DFT results

surface reaction BI₃_ads → BI₂_ads + I_ads on Mo(110) with 23.2 × 10¹⁴ cm⁻² of preadsorbed B, in-plane cell area 1.12 nm²
functional: rev-vdW-DF2
d_TS(B-I), breaking bond: 2.98 angstrom
magnitude of the TS imaginary frequency with the slab atoms held fixed: 51 cm^-1
net QTAIM charge on the adsorbate in the transition state: -0.03 e
ZPE difference between transition state and initial state: 0.00 eV